According to r2SCAN, Y4MgZnAl2 (R-3m) has a plasma frequency of 2.87 eV, a rms Fermi velocity of 3.69 ×10⁵ m/s, a resistivity times mean free path of 23.8 ×10⁻¹⁶ Ω m², a lowest plasma frequency of 2.76 eV, a highest plasma frequency of 3.08 eV and a resistivity times mean free path along best axis of 21.8 ×10⁻¹⁶ Ω m².
At the r2SCAN level, LaRu2Zn2B (P4/mmm) shows a plasma frequency of 3.20 eV, a rms Fermi velocity of 3.84 ×10⁵ m/s, a resistivity times mean free path of 20.6 ×10⁻¹⁶ Ω m², a lowest plasma frequency of 3.15 eV, a highest plasma frequency of 3.30 eV and a resistivity times mean free path along best axis of 19.8 ×10⁻¹⁶ Ω m².